DFT results

hexagonal ZnNb₄S₈ (0001) surface [#194] | the study of adsorption in HSE06 (starting from r2SCAN's structures) | HSE06-calculated hydrogen adsorption energy ΔE_H -0.42 eV
Cs2VSe3 [C2/m], (11-1) surface, slab: large | the study of adsorption in HSE06 (starting from r2SCAN+rVV10's structures) | HSE06-calculated hydrogen adsorption energy ΔE_H 0.02 eV